At the QSGW level, Cs2TlPO4 (#44) shows a strong optical absorption onset E_onset at 10 μm⁻¹ of 6.981 eV, a reflectivity R(λ = 589 nm) of 6.312 %, a n(589 nm) of 1.671, an imaginary part of the refractive index at 589 nm of 0.000, a n(193 nm) of 1.953 and an imaginary part of the refractive index at 193 nm of 0.000.
According to r2SCAN+rVV10, CaLa2MnO6 (R-3) has an atomic volume of 12.9 Å³/atom.
According to optB88-vdW, Nb2Pt3 (#139) has an atomic volume of 16.3 Å³/atom.
According to BEEF-vdW, Ru3Ga (#225) has a density of states within about 0.2 eV of the Fermi energy of 0.988 states/eV per atom, a mean carrier speed at the Fermi energy of 2.230 10⁵ m/s, a spin polarisation of the electronic states near the Fermi level of -8.53 % and a largest atomic spin magnetic moment of 1.050 Bohr magnetons.
At the HSE06 level, VTaS4 (#30) (remark: doubtful: it includes the strain energy of another functional's geometry) shows a relative energy E_rel (reference: P2/c ordering) of 6.430 meV/atom.
According to rigid-ion Morse (force field), Sc2TiO5 (#63) ((001)-plane biaxial strain: +0.8%) has an atomic volume of 12.9 Å³/atom.
According to r2SCAN, Ba2SnSb2 (#71) (same cell size and shape as Ba2SnBi2) has a density of states within about 0.2 eV of the Fermi energy of 0.379 states/eV per atom.
At the PBEsol+D3 level, SnZn3S2Se2 (#35) (remark: doubtful: the gap is so narrow that the bands may be inverted) shows a CBM effective mass of 0.26 m_0.
According to PBEsol, Pb5SSeTe3 (#160) has a directionally averaged hole effective mass (harmonic mean) of 0.568 m_0.
According to SCAN, Al4GeO4 (#36) has a calculated min. direct gap of 2.936 eV.
At the mBJ level, Y2SnGeO7 (Cm) shows a CBM effective mass of 0.62 m_0.
According to MACE-MPA-0 (machine-learned potential), TiNb9 (P4/mmm) has an atomic volume of 18.2 Å³/atom.
According to HSE06+D3(BJ), Hg4Se3S (Pm) has a median energy of optical excitations of 5.077 eV.
According to PET-MAD-S 1.6 (machine-learned potential), TiNbSn2As2 (#99) ((001)-plane biaxial strain: +3%) has an atomic volume of 20.8 Å³/atom.
According to HSE06, Be2SnGeSb4 (#82) (remark: doubtful: it includes the strain energy of another functional's geometry) has a heat of formation of -0.02 eV per atom.
At the LDA level, Al2BN2P (#156) (remark: doubtful: it includes the strain energy of another functional's geometry) shows a heat of formation of -1.04 eV per atom.